Simulation summary

Formula	System	Functional	Distortion energy of the sheet [eV]
single Zr atom on suspended single-layer 1T-PtS$_{2}$ with one V_S in the top face	saddle-point geometry for through-sheet diffusion	r2SCAN+rVV10	1.55